Computed values

GaS/PtO2 bilayer was studied in r2SCAN+rVV10 with HSE06 band edges, where its band offset CBM(GaS) − CBM(PtO2) equals 1.24 eV.
cubic TaN(100) with a Ti5Se4(110) overlayer was studied in r2SCAN+rVV10, where its work of interfacial separation equals 1.27 J m⁻², its shortest interatomic distance across the interface equals 2.01 angstrom and its contact potential equals 0.520 eV.
HgIn(11-20) with a MoP(10-10) overlayer was studied in r2SCAN+rVV10, where its work of interfacial separation equals 1.36 J m⁻², its shortest interatomic distance across the interface equals 2.62 angstrom and its contact potential equals 1.40 eV.
the Al-terminated Ti3AlC2(0001)/Bi(0001) interface was studied in r2SCAN+rVV10, where its work of separation (WoS) equals 0.830 J m⁻², its interfacial work of adhesion (bounded above by 2γ of the metal) equals 0.622 J m⁻², its θ_c equals 0 degrees and its separation between the metal and substrate slabs equals 2.56 angstrom.
Within r2SCAN+rVV10, SrBi2O4(100) with a cubic CdS(110) overlayer is found to have a work of interfacial separation of 0.477 J m⁻², a shortest interatomic distance across the interface of 2.38 angstrom and an interfacial dipole of 1.78 eV.
Rh in Cu at 400 K was studied in r2SCAN, where its intergranular segregation free energy equals -0.132 eV, its E_seg,min equals -0.247 eV and its change in crystal volume due to one solute atom equals 2.98 Å³.
TiSi on top of ZnS(110) was studied in r2SCAN with HSE06 band edges (remark: this method failed a lab check: a barrier's change between two contacts on one III–V crystal; this method failed a lab check: a barrier's change between two nitrides or other such compounds on Si or Ge), where its n-type Schottky barrier height equals 1.36 eV and its p-type Schottky barrier height equals 2.00 eV.
P-31c Ti3O(0001) on R3m InSe(0001) was studied in r2SCAN+rVV10, where its shortest interatomic distance across the interface equals 2.45 angstrom and its interfacial dipole equals -0.654 eV.
F-43m GaN(110) on Fddd Sc2Se3(001) was studied in r2SCAN+rVV10 with HSE06 band edges, where its band offset VBM(GaN) − VBM(Sc2Se3) equals -0.861 eV and its band offset CBM(GaN) − CBM(Sc2Se3) equals 0.893 eV.
Ni3S2(10-11) with a tetragonal MoO2(100) overlayer was studied in r2SCAN+rVV10, where its work of interfacial separation equals 0.655 J m⁻², its shortest interatomic distance across the interface equals 1.92 angstrom and its contact potential equals 1.46 eV.
Within r2SCAN+rVV10, F-43m GaSb(100) on P63/mmc MoTe2(0001), fit 2 is found to have a work of interfacial separation of 0.307 J m⁻², a shortest interatomic distance across the interface of 3.12 angstrom and an interfacial dipole of 0.212 eV.
Cm ScAl3N4(010) [wurtzite (11-20)] on P63/mmc MoSe2(0001) was studied in r2SCAN+rVV10 with HSE06 band edges, where its band offset VBM(ScAl3N4) − VBM(MoSe2) equals -0.846 eV and its band offset CBM(ScAl3N4) − CBM(MoSe2) equals 2.79 eV.
Pm-3m Ca3SnO(100) on Fm-3m PbTe(100), fit 2 was studied in r2SCAN+rVV10, where its work of interfacial separation equals 0.854 J m⁻², its shortest interatomic distance across the interface equals 2.62 angstrom and its interfacial dipole equals -1.29 eV.
Within r2SCAN+rVV10, Im-3m K(110) on P6/mmm TaB2(10-11) is found to have a work of interfacial separation of 1.01 J m⁻², a shortest interatomic distance across the interface of 2.93 angstrom and a contact potential of -2.07 eV.
Within r2SCAN+rVV10, Ba2ZrO4(001) with an Al(100) overlayer is found to have a shortest interatomic distance across the interface of 1.79 angstrom and an interfacial dipole of 3.04 eV.
Fm-3m Cs2TeBr6(111) on Fd-3m Ge(111) was studied in r2SCAN+rVV10 with HSE06 band edges, where its band offset VBM(Cs2TeBr6) − VBM(Ge) equals -1.62 eV and its band offset CBM(Cs2TeBr6) − CBM(Ge) equals 0.147 eV.
Within r2SCAN+rVV10, Sr3As4(110) with a Hf3Te2(001) overlayer (remark: this method failed a lab check: work of separation) is found to have a work of interfacial separation of 0.372 J m⁻².
MgF2(100) with a Rb2O(100) overlayer, fit 3 was studied in r2SCAN+rVV10, where its work of interfacial separation equals 0.212 J m⁻², its shortest interatomic distance across the interface equals 2.97 angstrom and its interfacial dipole equals -1.25 eV.
Within a dielectric-dependent hybrid + SOC, La0.5Bi0.5LuO3/SrZrO3 on La0.5Bi0.5LuO3(001) (remark: this method failed a lab check: barrier for electrons) is found to have a band offset CBM(SrZrO3) − CBM(La0.5Bi0.5LuO3) of 0.853 eV.
Au1 Ga1 Zr1 [#187] was studied in r2SCAN, where its work of adhesion W_ad on Cu(001) (r2SCAN) equals 2.91 J m⁻², its r2SCAN interface energy with Cu(001) equals 0.64 J m⁻² and its wetting ratio W_ad/2γ with Cu(001) (r²SCAN) equals 0.833.
C2 Ga1 Hf3 [#194] was studied in r2SCAN, where its mass density equals 11.61 g/cm3, its energy above the convex hull of competing phases equals -8 meV per atom, its cohesive energy equals 7.15 eV atom⁻¹ and its D(E_F) equals 0.20 per eV per atom.
CuGaSe2(101) with a SrCN2(01-12) overlayer, fit 3 was studied in r2SCAN+rVV10, where its work of interfacial separation equals 0.551 J m⁻², its shortest interatomic distance across the interface equals 1.98 angstrom and its interfacial dipole equals -1.27 eV.
Mg3Sb2(0001) with a SiC(110) [F-43m] overlayer was studied in r2SCAN+rVV10, where its work of interfacial separation equals 1.64 J m⁻², its shortest interatomic distance across the interface equals 2.11 angstrom and its interfacial dipole equals 2.35 eV.
Within r2SCAN+rVV10 with HSE06 band edges, InGaO3(0001)/ZnSnF6(01-12) is found to have a band offset VBM(InGaO3) − VBM(ZnSnF6) of 2.17 eV and a band offset CBM(InGaO3) − CBM(ZnSnF6) of -0.857 eV.
Within r2SCAN+rVV10, C2/m Ni3Sn4(001) on Pm-3m PrHg(100) is found to have a work of interfacial separation of 2.50 J m⁻², a shortest interatomic distance across the interface of 2.67 angstrom and a contact potential of 1.28 eV.
GeSe(100) with a VB2(10-11) overlayer was studied in r2SCAN+rVV10 (remark: this method failed a lab check: work of separation), where its work of interfacial separation equals 0.901 J m⁻².
Within r2SCAN+rVV10, Nb2B3(111) with an In(001) overlayer, fit 2 is found to have a work of interfacial separation of 2.09 J m⁻², a shortest interatomic distance across the interface of 2.39 angstrom and a contact potential of -0.184 eV.
Within r2SCAN+rVV10, Fm-3m ThGe(100) on P63/mmc Ru(0001), fit 3 is found to have a work of interfacial separation of 3.54 J m⁻², a shortest interatomic distance across the interface of 2.47 angstrom and a contact potential of -1.21 eV.
Within r2SCAN+rVV10, CaS(100) with a Cu2CdSiTe4(001) overlayer is found to have a work of interfacial separation of 0.488 J m⁻², a shortest interatomic distance across the interface of 2.26 angstrom and an interfacial dipole of 1.02 eV.
the HfOs/SiO2 interface was studied in r2SCAN with HSE06 band edges (remark: a learned potential made the glass; doubtful), where its p-type Schottky barrier height equals 5.38 eV.
Fm-3m KF(100) on C2/m Sc2Si2O7(110) was studied in r2SCAN+rVV10 with HSE06 band edges, where its band offset VBM(KF) − VBM(Sc2Si2O7) equals -2.01 eV and its band offset CBM(KF) − CBM(Sc2Si2O7) equals 0.00309 eV.
Within dielectric-dependent PBE0, the Nb0.8Sc0.2O2.3/GaN interface (remark: a learned potential made the glass) is found to have a theoretical band-gap energy of the gate insulator of 5.28 eV.